Calculated properties

lanthanum- and tantalum-codoped HfO2, space group Pbcn (No. 60), cation-site fractions 6.25% La and 6.25% Ta, in-plane lattice fixed to the polar phase's (001) plane at -2% biaxial strain, most stable orientation of this phase, one Hf28La2Ta2O64 special quasirandom structure / r2SCAN+rVV10 (remark: not checked against measurements) / shortest lattice parameter of the pseudocubic cell: 4.957 angstrom / middle pseudocubic lattice parameter: 5.150 angstrom / largest of the three pseudocubic cell lengths: 5.671 angstrom